TPSS gives O [No. 139] (2 GPa) a density of electronic states g(E) within roughly 0.2 eV on either side of the Fermi level of 0.373 states/eV per atom and an average band velocity magnitude at EF of 5.762 10⁵ m/s.
PBEsol gives CaAu₅Si₂ [No. 71] (uniaxial strain ε = -0.5% along [010]) a density of electronic states g(E) within roughly 0.2 eV on either side of the Fermi level of 0.319 states/eV per atom, a total energy per atom referenced to zero strain of 0.221 meV per atom and a uniaxial stress σ (positive in tension) of -0.769 GPa.
PBEsol gives SiP₂O₇ [No. 176] a calculated band gap of 6.00 eV.
PET-OMAD-S (machine-learned potential) predicts that Ti₄PbSiN₂ [No. 10] has a ΔHf of -1.16 eV per atom.
MS1 predicts that VPt₄SSe₉ [No. 156] has a density of electronic states g(E) within roughly 0.4 eV on either side of the Fermi level of 0.224 states/eV per atom, a spin polarization near the Fermi level of 43.92 % and a max. atomic spin moment ms of 1.672 μ_B.
MN15-L gives C11H8BrN3O [P-1] a calculated band gap of 2.62 eV.
PET-OMat-S (machine-learned potential) gives Cr2GaC MAX phase [P63/mmc] (+2% uniaxial strain along [0001]) a mean atomic volume of 11.3 Å³/atom.
PBEsol+DMFT gives full-Heusler MnCo₂Al (ε_biax = -1.6% in the (110) plane) a calculated band gap of 0.00 eV.
r2SCAN gives U₂Ni₃Al [No. 194] (uniaxially strained by +2.4% along [112̄0], zero transverse strain) a density of electronic states g(E) within roughly 0.4 eV on either side of the Fermi level of 1.179 states/eV per atom, a spin polarization near the Fermi level of 16.50 % and a max. atomic spin moment ms of 1.355 μ_B.
MACE-MPA-0 (machine-learned potential) gives MnPtNiSn [No. 216] (4 GPa) a mean atomic volume of 15.2 Å³/atom.
r2SCAN predicts that Al₂F₃ [No. 12] (remark: doubtful: two programs disagree under PBEsol) has a unit cell dimension a of 13.65 angstrom.
OFR2 predicts that MnCo₃Al₂ [No. 164] has a density of electronic states g(E) within roughly 0.4 eV on either side of the Fermi level of 0.560 states/eV per atom, a spin polarization near the Fermi level of 50.35 % and a max. atomic spin moment ms of 2.876 μ_B.
HSE06 gives Zn₂SiO₄-V (ε_biax = +3% in the (001) plane) a calculated band gap of 4.09 eV. In experiments on unstrained Zn2SiO4 (willemite, R-3), the band gap is 5.4 eV.
r2SCAN gives Ga7AlN8 [Cm] (at 6 GPa) a unit cell dimension a of 21.19 angstrom, a b-axis lattice constant of 3.148 angstrom, a cell parameter along the c axis of 5.452 angstrom, a ρ_calc of 5.924 g cm⁻³, a mean nearest-neighbor separation of 1.915 angstrom and a shortest Al nearest-neighbour distance of 1.878 angstrom.
r2SCAN+rVV10 predicts that TlSnGaF6 [P3] has a mean atomic volume of 15.2 Å³/atom.
PBE0 predicts that bromoform (CHBr₃) [No. 173] has a calculated band gap of 5.96 eV.